{"compound": "dissociation of SiCl2I2* into SiClI2* and Cl* on the Si-terminated HfSi(210) surface (lattice parameters b < c < a)", "method": "harmonic transition-state theory on optB88-vdW//rev-vdW-DF2", "remark": "the same calculation in rev-vdW-DF2 missed its lab check on barriers; a pose with a barely broken bond is lower; it probably has a faster way to split", "base-10 logarithm of the forward reaction rate constant in s⁻¹ at 200 °C": 11.5, "base-10 logarithm of the forward reaction rate constant in s⁻¹ at 300 °C": 11.8, "base-10 logarithm of the forward reaction rate constant in s⁻¹ at 400 °C": 12.0}
{"compound": "conversion of surface-bound H2O to surface-bound OH and one H adatom on Ru(0001) with acac preadsorbed at an areal density of 2.5 nm⁻²", "system": "1.59 nm² cell, acac: acetylacetonate", "method": "harmonic transition-state theory on rev-vdW-DF2", "remark": "this method missed its lab check on clean surfaces' barriers", "base-10 logarithm of the forward reaction rate constant in s⁻¹ at 200 °C": 2.0, "base-10 logarithm of the forward reaction rate constant in s⁻¹ at 300 °C": 4.0, "base-10 logarithm of the forward reaction rate constant in s⁻¹ at 400 °C": 5.4, "log10 of the reverse reaction rate per site in s⁻¹ at unit coverages and 300 °C": 2.9}
{"compound": "surface reaction CH3CH2CH2* → CH3CHCH2* + H* over η2-CuAl(001) (Al/Cu termination, b < c < a setting)", "method": "harmonic transition-state theory on r²SCAN+rVV10//rev-vdW-DF2", "remark": "the same calculation in rev-vdW-DF2 missed its lab check on barriers", "base-10 logarithm of the forward reaction rate constant in s⁻¹ at 200 °C": 1.4, "base-10 logarithm of the forward reaction rate constant in s⁻¹ at 300 °C": 3.4, "base-10 logarithm of the forward reaction rate constant in s⁻¹ at 400 °C": 4.9, "log10 of the reverse reaction rate per site in s⁻¹ at unit coverages and 300 °C": 5.8}
{"compound": "Mo(acac)3* → Mo(CH3C(O)CC(CH3)O)(acac)2* + H* step on molybdenum (110) bearing 3.4 adsorbed C2H5 per nm²", "system": "1.75 nm² cell, acac: acetylacetonate", "method": "harmonic transition-state theory on r²SCAN+rVV10//rev-vdW-DF2", "remark": "the same calculation in rev-vdW-DF2 missed its lab check on clean surfaces' barriers; may be too fast, as any rise to the separated fragments isn't counted", "base-10 logarithm of the forward reaction rate constant in s⁻¹ at 200 °C": 11.9, "base-10 logarithm of the forward reaction rate constant in s⁻¹ at 300 °C": 12.2, "base-10 logarithm of the forward reaction rate constant in s⁻¹ at 400 °C": 12.4, "log10(reaction probability per collision from the gas) at 300 °C, site blocking by the layer ignored": 0.0}
{"compound": "the reaction Ti(CH3)Cl3* → TiCl3* + CH3* on Si-terminated C54-TiSi2(111) precovered with 5.9 I per nm²", "system": "1.36 nm² cell", "method": "harmonic transition-state theory on RPBE//rev-vdW-DF2", "remark": "an adsorbed state may be short-lived; the layer has a lower arrangement that the search missed; only an estimate, as no saddle converged; may be too fast, as any rise to the separated fragments isn't counted; the reactant is unbound in this method, so this means little", "base-10 logarithm of the forward reaction rate constant in s⁻¹ at 200 °C": 2.7, "base-10 logarithm of the forward reaction rate constant in s⁻¹ at 300 °C": 4.2, "base-10 logarithm of the forward reaction rate constant in s⁻¹ at 400 °C": 5.2}
{"compound": "Al(CH3)3(ads) → Al(CH3)2(ads) + CH3(ads) on RuAl(100) (Al termination, F precoverage 13.0 nm⁻²)", "system": "1.07 nm² cell", "method": "harmonic transition-state theory on r²SCAN+rVV10//rev-vdW-DF2", "remark": "the same calculation in rev-vdW-DF2 missed its lab check on clean surfaces' barriers; the surface itself rearranges; the layer rearranges into a higher form than its reference, and a lower one may exist; an earlier saddle may be higher", "base-10 logarithm of the forward reaction rate constant in s⁻¹ at 200 °C": 10.0, "base-10 logarithm of the forward reaction rate constant in s⁻¹ at 300 °C": 10.4, "base-10 logarithm of the forward reaction rate constant in s⁻¹ at 400 °C": 10.6, "log10 of the reverse reaction rate per site in s⁻¹ at unit coverages and 300 °C": 2.6}
{"compound": "HCOOH(ad) → HCOO(ad) + H(ad) on EtCp/Rh(211) (EtCp precoverage 1.7 × 10¹⁴ cm⁻²)", "system": "1.78 nm² cell", "method": "harmonic transition-state theory on optB88-vdW//rev-vdW-DF2", "remark": "the same calculation in rev-vdW-DF2 missed its lab check on clean surfaces' barriers", "base-10 logarithm of the forward reaction rate constant in s⁻¹ at 200 °C": 12.0, "base-10 logarithm of the forward reaction rate constant in s⁻¹ at 300 °C": 12.2, "base-10 logarithm of the forward reaction rate constant in s⁻¹ at 400 °C": 12.3, "log10 of the reverse reaction rate per site in s⁻¹ at unit coverages and 300 °C": 3.9}
{"compound": "reaction Hf(CH3O)(MeCp)2(CH2)* → Hf(CH3O)(MeCp)2* + CH2* on Hf/N-terminated HfN(100)", "method": "harmonic transition-state theory on r²SCAN+rVV10//rev-vdW-DF2", "remark": "the same calculation in rev-vdW-DF2 missed its lab check on barriers; only an estimate, as no saddle converged", "base-10 logarithm of the forward reaction rate constant in s⁻¹ at 200 °C": 0.2, "base-10 logarithm of the forward reaction rate constant in s⁻¹ at 300 °C": 2.7, "base-10 logarithm of the forward reaction rate constant in s⁻¹ at 400 °C": 4.4, "log10 of the reverse reaction rate per site in s⁻¹ at unit coverages and 300 °C": 5.1}
{"compound": "reaction Zr(cyclo[CCHCHCHCH])(Cp)* → Zr(Cp)* + cyclo[CCHCHCHCH]* on Al-terminated D023-ZrAl3(110)", "method": "harmonic transition-state theory on RPBE//rev-vdW-DF2", "remark": "an adsorbate's ring lies on the surface, and has nearly left its metal", "base-10 logarithm of the forward reaction rate constant in s⁻¹ at 200 °C": 5.2, "base-10 logarithm of the forward reaction rate constant in s⁻¹ at 300 °C": 6.6, "base-10 logarithm of the forward reaction rate constant in s⁻¹ at 400 °C": 7.6}
{"compound": "reaction Al(CH3)* → Al* + CH3* on Al/Rh-terminated RhAl(110) precovered with 4.0 Cl per nm²", "system": "1.01 nm² cell", "method": "harmonic transition-state theory on rev-vdW-DF2", "remark": "this method missed its lab check on clean surfaces' barriers; the barrier may be too high, as the path starts above the reactants' lowest state", "base-10 logarithm of the forward reaction rate constant in s⁻¹ at 200 °C": -6.6, "base-10 logarithm of the forward reaction rate constant in s⁻¹ at 300 °C": -3.3, "base-10 logarithm of the forward reaction rate constant in s⁻¹ at 400 °C": -1.0}
{"compound": "reaction Ir(MeCp)(cod)* → Ir(MeCp)* + cod* on Ir(111) precovered with 7.4 O per nm²", "system": "1.61 nm² cell, cod: 1,5-cyclooctadiene", "method": "harmonic transition-state theory on optB88-vdW//rev-vdW-DF2", "remark": "the same calculation in rev-vdW-DF2 missed its lab check on clean surfaces' barriers; includes a transfer of charge that depends on the cell, and is probably overstated; DFT didn't follow the whole path; may be too fast, as any rise to the separated fragments isn't counted", "base-10 logarithm of the forward reaction rate constant in s⁻¹ at 200 °C": -4.5, "base-10 logarithm of the forward reaction rate constant in s⁻¹ at 300 °C": -1.3, "base-10 logarithm of the forward reaction rate constant in s⁻¹ at 400 °C": 1.0}
{"compound": "reaction Cu(dmap)2* → Cu(CH3N(CH3)CH2CH(CH2)O)(dmap)* + H* on Al-terminated θ-CuAl2(001) precovered with 16.4 H per nm²", "system": "1.83 nm² cell, dmap: 1-dimethylamino-2-propoxide", "method": "harmonic transition-state theory on rev-vdW-DF2", "remark": "this method missed its lab check on clean surfaces' barriers; the surface itself rearranges; a bond is so stretched that an adsorbate may be little more than its pieces; the layer rearranges into a higher form than its reference, and a lower one may exist; an adsorbed state may be short-lived; it may split as it lands; the barrier may be far too high, as the path may not begin at the reactant's lowest pose; may include a further rebuilding of the surface; may be too fast, as any rise to the separated fragments isn't counted", "base-10 logarithm of the forward reaction rate constant in s⁻¹ at 200 °C": -20.8, "base-10 logarithm of the forward reaction rate constant in s⁻¹ at 300 °C": -14.7, "base-10 logarithm of the forward reaction rate constant in s⁻¹ at 400 °C": -10.5}
{"compound": "SiBr2I2(ads) → SiBr2I(ads) + I(ads) on tetragonal MoSi2(110) (Mo/Si termination)", "method": "harmonic transition-state theory on optB88-vdW//rev-vdW-DF2", "remark": "the same calculation in rev-vdW-DF2 missed its lab check on barriers; the barrier may be too low, as DFT didn't follow the whole path", "base-10 logarithm of the forward reaction rate constant in s⁻¹ at 200 °C": 9.4, "base-10 logarithm of the forward reaction rate constant in s⁻¹ at 300 °C": 9.9, "base-10 logarithm of the forward reaction rate constant in s⁻¹ at 400 °C": 10.3, "log10 of the reverse reaction rate per site in s⁻¹ at unit coverages and 300 °C": 3.8, "log10 of the fraction of gas-phase collisions with the surface that lead to reaction at 300 °C": 0.0}
{"compound": "SiH3CH3* → CH3* + SiH3* on Si-terminated Mo3Si(110) with 8.9 preadsorbed Si atoms/nm²", "system": "1.35 nm² cell", "method": "harmonic transition-state theory on optB88-vdW//rev-vdW-DF2", "remark": "the same calculation in rev-vdW-DF2 missed its lab check on clean surfaces' barriers; the surface itself rearranges", "base-10 logarithm of the forward reaction rate constant in s⁻¹ at 200 °C": -5.4, "base-10 logarithm of the forward reaction rate constant in s⁻¹ at 300 °C": -2.8, "base-10 logarithm of the forward reaction rate constant in s⁻¹ at 400 °C": -0.9, "log10 of the reverse reaction rate per site in s⁻¹ at unit coverages and 300 °C": -9.4, "log10 of the fraction of gas-phase collisions with the surface that lead to reaction at 300 °C": -13.6}
{"compound": "dissociation of adsorbed CH3CH(CH2)NC(CH2)NCH(CH3)CH3 into adsorbed CH3CH(CH3)NC(CH2)NCH(CH2)CH2 and H on Ni/Si-terminated NiSi(010) (b < a < c setting)", "method": "harmonic transition-state theory on r²SCAN+rVV10//rev-vdW-DF2", "remark": "the same calculation in rev-vdW-DF2 missed its lab check on barriers; the surface itself rearranges", "base-10 logarithm of the forward reaction rate constant in s⁻¹ at 200 °C": 3.0, "base-10 logarithm of the forward reaction rate constant in s⁻¹ at 300 °C": 4.7, "base-10 logarithm of the forward reaction rate constant in s⁻¹ at 400 °C": 5.9}
{"compound": "decomposition of Al(CH3)3* to Al(CH3)2* + CH3* on PF3-covered Al/Ni-terminated NiAl(110) at 3.2 PF3/nm²", "system": "0.94 nm² cell", "method": "harmonic transition-state theory on r²SCAN+rVV10//rev-vdW-DF2", "remark": "the same calculation in rev-vdW-DF2 missed its lab check on clean surfaces' barriers; it may split as it lands", "base-10 logarithm of the forward reaction rate constant in s⁻¹ at 200 °C": 12.3, "base-10 logarithm of the forward reaction rate constant in s⁻¹ at 300 °C": 12.3, "base-10 logarithm of the forward reaction rate constant in s⁻¹ at 400 °C": 12.4}
{"compound": "reaction Sc(Me-amd)Cp2* → Sc(Me-amd)(Cp)* + (Cp)* on Al/Sc-terminated Al3Sc(111) precovered with 10.3 Sc per nm²", "system": "2.03 nm² cell, Me-amd: N,N'-dimethylacetamidinate", "method": "harmonic transition-state theory on RPBE//rev-vdW-DF2", "remark": "the program warned about an electronic state; an adsorbate's ring lies on the surface, and has nearly left its metal; an adsorbed state may be short-lived; it may split as it lands; the path may rise further; only an estimate, as no saddle converged; may be too fast, as any rise to the separated fragments isn't counted", "base-10 logarithm of the forward reaction rate constant in s⁻¹ at 200 °C": 11.6, "base-10 logarithm of the forward reaction rate constant in s⁻¹ at 300 °C": 11.7, "base-10 logarithm of the forward reaction rate constant in s⁻¹ at 400 °C": 11.8}
{"compound": "reaction WCp2* → W(Cp)* + (Cp)* on W(110)", "method": "harmonic transition-state theory on optB88-vdW//rev-vdW-DF2", "remark": "the same calculation in rev-vdW-DF2 missed its lab check on barriers; an adsorbate's ring lies on the surface, and has nearly left its metal", "base-10 logarithm of the forward reaction rate constant in s⁻¹ at 200 °C": 4.7, "base-10 logarithm of the forward reaction rate constant in s⁻¹ at 300 °C": 6.2, "base-10 logarithm of the forward reaction rate constant in s⁻¹ at 400 °C": 7.3}
{"compound": "reaction Si2Cl6* → 2 SiCl3* on Si-terminated IrSi(011) (axes b < a < c) precovered with 2.5 CH2CHCH2 per nm²", "system": "1.57 nm² cell", "method": "harmonic transition-state theory on optB88-vdW//rev-vdW-DF2", "remark": "the same calculation in rev-vdW-DF2 missed its lab check on clean surfaces' barriers; the barrier may be too high, as the path starts above the reactants' lowest state; the barrier may be too low, as DFT didn't follow the whole path; may be too fast, as any rise to the separated fragments isn't counted", "base-10 logarithm of the forward reaction rate constant in s⁻¹ at 200 °C": -9.8, "base-10 logarithm of the forward reaction rate constant in s⁻¹ at 300 °C": -5.6, "base-10 logarithm of the forward reaction rate constant in s⁻¹ at 400 °C": -2.6, "log10(reaction probability per collision from the gas) at 300 °C, site blocking by the layer ignored": -16.7}
{"compound": "reaction Pt(CH3)2(CO)2* → Pt(CH3)(CO)2* + CH3* on Si-terminated PtSi(011) (axes b < a < c) precovered with 3.8 CH3 per nm²", "system": "1.58 nm² cell", "method": "harmonic transition-state theory on rev-vdW-DF2", "remark": "this method missed its lab check on clean surfaces' barriers; may be too fast, as any rise to the separated fragments isn't counted", "base-10 logarithm of the forward reaction rate constant in s⁻¹ at 200 °C": 8.9, "base-10 logarithm of the forward reaction rate constant in s⁻¹ at 300 °C": 9.5, "base-10 logarithm of the forward reaction rate constant in s⁻¹ at 400 °C": 9.9, "log10(reaction probability per collision from the gas) at 300 °C, site blocking by the layer ignored": 0.0}
{"compound": "SiH3Cl* → SiH3* + Cl* on Si-terminated CoSi2(111) with 3.4 EtCp nm⁻² preadsorbed", "system": "1.49 nm² cell", "method": "harmonic transition-state theory on RPBE//rev-vdW-DF2", "remark": "the layer has a lower arrangement that the search missed; no saddle, and the path may rise further; the reactant is unbound in this method, so this means little", "base-10 logarithm of the forward reaction rate constant in s⁻¹ at 200 °C": -16.1, "base-10 logarithm of the forward reaction rate constant in s⁻¹ at 300 °C": -11.0, "base-10 logarithm of the forward reaction rate constant in s⁻¹ at 400 °C": -7.5}
{"compound": "elementary step SiHBr3* → SiBr3* + H* on the Si-terminated ZrSi2(021) surface, axes c < a < b", "method": "harmonic transition-state theory on r²SCAN+rVV10//rev-vdW-DF2", "remark": "the same calculation in rev-vdW-DF2 missed its lab check on barriers", "base-10 logarithm of the forward reaction rate constant in s⁻¹ at 200 °C": 11.1, "base-10 logarithm of the forward reaction rate constant in s⁻¹ at 300 °C": 11.4, "base-10 logarithm of the forward reaction rate constant in s⁻¹ at 400 °C": 11.5, "log10 of the reverse reaction rate per site in s⁻¹ at unit coverages and 300 °C": -1.8, "log10 of the fraction of gas-phase collisions with the surface that lead to reaction at 300 °C": -1.4}
{"compound": "the reaction TiI4* → TiI3* + I* on Al-terminated γ-TiAl(110) precovered with 8.8 H per nm²", "system": "1.37 nm² cell", "method": "harmonic transition-state theory on optB88-vdW//rev-vdW-DF2", "remark": "the same calculation in rev-vdW-DF2 missed its lab check on clean surfaces' barriers; may be too fast, as any rise to the separated fragments isn't counted; DFT didn't follow the whole path", "base-10 logarithm of the forward reaction rate constant in s⁻¹ at 200 °C": 10.6, "base-10 logarithm of the forward reaction rate constant in s⁻¹ at 300 °C": 10.9, "base-10 logarithm of the forward reaction rate constant in s⁻¹ at 400 °C": 11.1, "log10(reaction probability per collision from the gas) at 300 °C, site blocking by the layer ignored": 0.0}
{"compound": "WCl* → W* + Cl* on Si-terminated tetragonal WSi2(112) with 12.1 Si/nm² precoverage", "system": "1.24 nm² cell", "method": "harmonic transition-state theory on RPBE//rev-vdW-DF2", "remark": "the surface itself rearranges", "base-10 logarithm of the forward reaction rate constant in s⁻¹ at 200 °C": 8.1, "base-10 logarithm of the forward reaction rate constant in s⁻¹ at 300 °C": 8.9, "base-10 logarithm of the forward reaction rate constant in s⁻¹ at 400 °C": 9.4}
{"compound": "bond scission of adsorbed CH3CHCHC that gives CH2CHCHC* and H* on cobalt (0001)", "method": "harmonic transition-state theory on optB88-vdW//rev-vdW-DF2", "remark": "the same calculation in rev-vdW-DF2 missed its lab check on barriers", "base-10 logarithm of the forward reaction rate constant in s⁻¹ at 200 °C": 8.6, "base-10 logarithm of the forward reaction rate constant in s⁻¹ at 300 °C": 9.3, "base-10 logarithm of the forward reaction rate constant in s⁻¹ at 400 °C": 9.7, "log10 of the reverse reaction rate per site in s⁻¹ at unit coverages and 300 °C": 7.0}
{"compound": "CH2NH* → CH2N* + H* on Si/Ti-terminated Ti5Si3(0001)", "method": "harmonic transition-state theory on r²SCAN+rVV10//rev-vdW-DF2", "remark": "the same calculation in rev-vdW-DF2 missed its lab check on barriers; run without spin, with rev-vdW-DF2's change with spin added; the program warned about an electronic state", "base-10 logarithm of the forward reaction rate constant in s⁻¹ at 200 °C": 8.6, "base-10 logarithm of the forward reaction rate constant in s⁻¹ at 300 °C": 9.5, "base-10 logarithm of the forward reaction rate constant in s⁻¹ at 400 °C": 10.1, "log10 of the reverse reaction rate per site in s⁻¹ at unit coverages and 300 °C": -6.4, "log10 of the fraction of gas-phase collisions with the surface that lead to reaction at 300 °C": 0.0}
{"compound": "the reaction H2* → 2 H* on Al/Ir-terminated IrAl(110) precovered with 8.8 CH3 per nm²", "system": "1.02 nm² cell", "method": "harmonic transition-state theory on RPBE//rev-vdW-DF2", "remark": "the barrier may be too low, as DFT didn't follow the whole path", "base-10 logarithm of the forward reaction rate constant in s⁻¹ at 200 °C": -8.0, "base-10 logarithm of the forward reaction rate constant in s⁻¹ at 300 °C": -5.0, "base-10 logarithm of the forward reaction rate constant in s⁻¹ at 400 °C": -2.9, "log10 of the reverse reaction rate per site in s⁻¹ at unit coverages and 300 °C": -4.3, "log10(reaction probability per collision from the gas) at 300 °C, site blocking by the layer ignored": -17.3}
{"compound": "reaction Ni(CH2CHCH2)2* → Ni(CH2CHCH2)(CH2CHCH)* + H* on Ni-terminated δ-Ni2Si(100) (axes b < a < c) precovered with 7.6 H per nm²", "system": "1.05 nm² cell", "method": "harmonic transition-state theory on optB88-vdW//rev-vdW-DF2", "remark": "the same calculation in rev-vdW-DF2 missed its lab check on clean surfaces' barriers; the layer rearranges into a higher form than its reference, and a lower one may exist; may be too fast, as any rise to the separated fragments isn't counted", "base-10 logarithm of the forward reaction rate constant in s⁻¹ at 200 °C": 3.2, "base-10 logarithm of the forward reaction rate constant in s⁻¹ at 300 °C": 4.8, "base-10 logarithm of the forward reaction rate constant in s⁻¹ at 400 °C": 5.9, "log10(reaction probability per collision from the gas) at 300 °C, site blocking by the layer ignored": 0.0}